Task: estimate the r2SCAN+rVV10 result for the Agᵢ defect in Zn₂Sn₂Sb₃P (C2, monoclinic) (remark: may include the filling of a band).
Answer: binding energy of an extra silver atom to the host lattice -1.55 eV